K3AgAu2Bi2 (C2/m) by HSE06 -> computed direct gap Eg^dir 1.14 eV
Rb2AgAuC4 (I4/mmm, No. 139) by r²SCAN -> magnetization M 0.00 μB/atom
Y3SbSe6 (P2_1/m, No. 11) by r²SCAN+D4 -> mass density 4.91 g/cm³, energy relative to competing phases 72 meV/atom
Cs2KTlF6 (Fm-3m, No. 225) by HSE06 -> average volume per atom 21.3 Å^3/atom
KLiS (F-43m, No. 216) by PBE -> average volume per atom 21.9 Å^3/atom
ZnCl2 (Pbcn) by HSE06 -> computed energy band gap 4.24 eV
GdV2B6 (Immm, No. 71) by PBE -> mass density 6.17 g/cm³, energy relative to competing phases 30 meV/atom, cohesive energy Ec 6.46 eV atom⁻¹, Fermi-level density of states 0.41 per eV per atom
Cs2YSb2 (Immm, No. 71) by HSE06 -> computed direct gap Eg^dir 0.78 eV